| formula | space group | theory | result |
|---|---|---|---|
| Ta2Fe3Ir | P63/mmc | r²SCAN | minimum Fe–Fe interatomic distance 2.35 angstrom; nearest-neighbour bond length d(Fe–Ir) 2.51 angstrom; nearest-neighbour bond length d(Ta–Fe) 2.85 angstrom |
| PbCu<sub>2</sub>GeS<sub>4</sub> | I-42m | r²SCAN | nearest-neighbour bond length d(Ge–S) 2.23 angstrom; nearest-neighbour bond length d(Cu–S) 2.35 angstrom; nearest-neighbour bond length d(Pb–S) 2.87 angstrom |
| MgFeRuP<sub>2</sub> | I-4m2 | r²SCAN | minimum P–P interatomic distance 2.25 angstrom; nearest-neighbour bond length d(Fe–P) 2.27 angstrom; nearest-neighbour bond length d(Ru–P) 2.27 angstrom; nearest-neighbour bond length d(Mg–P) 2.99 angstrom |
| Ca<sub>2</sub>IrZn<sub>3</sub> | R-3m | r²SCAN | nearest-neighbour bond length d(Ir–Zn) 2.68 angstrom; nearest-neighbour bond length d(Ca–Zn) 3.10 angstrom |
| CsYVS<sub>4</sub> | P2<sub>1</sub>/m | r2SCAN+rVV10 | nearest-neighbour bond length d(V–S) 2.14 angstrom; nearest-neighbour bond length d(Y–S) 2.77 angstrom; nearest-neighbour bond length d(Cs–S) 3.38 angstrom |
| Y6Sb2As3Te | C2/m | r2SCAN+rVV10 | nearest-neighbour bond length d(Y–As) 2.88 angstrom; nearest-neighbour bond length d(Y–Sb) 3.05 angstrom; nearest-neighbour bond length d(Y–Te) 3.11 angstrom |
| NaBa2TcN4 | Pmmn | r²SCAN | nearest-neighbour bond length d(Tc–N) 1.80 angstrom; nearest-neighbour bond length d(Na–N) 2.35 angstrom; nearest-neighbour bond length d(Ba–N) 2.68 angstrom |
| ScFe<sub>6</sub>Al<sub>6</sub> | Immm | r²SCAN | minimum Fe–Fe interatomic distance 2.46 angstrom; nearest-neighbour bond length d(Fe–Al) 2.51 angstrom; nearest-neighbour bond length d(Sc–Al) 2.83 angstrom |
| TaRu<sub>3</sub>Ge<sub>2</sub> | P4/mmm | r²SCAN | nearest-neighbour bond length d(Ru–Ge) 2.59 angstrom; nearest-neighbour bond length d(Ta–Ru) 2.75 angstrom |
| C<sub>4</sub>H<sub>12</sub>I<sub>4</sub>PtS<sub>2</sub> | P2<sub>1</sub>/c | r2SCAN+rVV10 | nearest-neighbour bond length d(C–H) 1.09 angstrom; nearest-neighbour bond length d(C–S) 1.80 angstrom; nearest-neighbour bond length d(Pt–S) 2.38 angstrom; nearest-neighbour bond length d(Pt–I) 2.69 angstrom |
| HgAlIO6 | P-31c | r²SCAN | nearest-neighbour bond length d(I–O) 1.88 angstrom; nearest-neighbour bond length d(Al–O) 1.91 angstrom; nearest-neighbour bond length d(Hg–O) 2.38 angstrom |
| Li2CdZnF6 | R3 | r²SCAN | nearest-neighbour bond length d(Li–F) 1.91 angstrom; nearest-neighbour bond length d(Zn–F) 2.00 angstrom; nearest-neighbour bond length d(Cd–F) 2.18 angstrom |